The band of the wag of SiH2 bonded to C and Si (mixed with the rock of CH3 bonded to Si; one mode per cell) at the reacting site after the step SiH3CH3(g) → SiH2CH3* + H* (at the two atoms of one dimer (bare Si and bare Si)) on clean Si(001)-2×1 (2.4 nm² cell) was studied in PBEsol (remark: not checked against measurements; the product may have lower forms; rough, from few k-points), where its IR intensity per cell summed over both in-plane directions equals 18 km/mol.
Within rev-vdW-DF2, the band of the rock of SiH3 bonded to Si (2 modes per cell) at the reacting site after the step Si2H6(g) → Si2H5* + H* (at two bonded surface atoms (bare Ge and bare Ge)) on otherwise H-terminated Ge(110) (cell covering 1.4 square nanometres) (remark: not checked against measurements; the product may have lower forms) is found to have an I$_{IR}$ per cell (E ⊥ surface) of 10 km/mol.
Within r2SCAN+rVV10, the band of the twist of CH2 bonded to C and Si (mixed with the rock of CH3 bonded to C; the lower in wavenumber of 2 such; one mode per cell) at the reacting site after the step O-H* + Si(nPr)Cl3 → O-Si(nPr)Cl2* + HCl on amorphous SiO$_{2}$ with 4.1 OH/nm² (cell covering 1.5 square nanometres) (remark: not checked against measurements; one small patch, and a learned potential made the glass; the product may have lower forms) is found to have an I$_{IR}$ per cell (E ⊥ surface) of 8.3 km/mol.
Within PBEsol, the band of the symmetric Mo-F stretch of F bonded to Mo (mixed with the Al-O stretch of OH bonded to two Al; bend of OH bonded to two Al; one mode per cell) at the reacting site after the step O-H* + MoF6 → O-MoF5* + HF on OH-terminated α-Al$_{2}$O$_{3}$(0001) with 15.3 bridging OH nm⁻² (cell covering 1.4 square nanometres) (remark: not checked against measurements; the product may have lower forms; rough, from few k-points) is found to have an IR intensity per cell summed over both in-plane directions of 23 km/mol.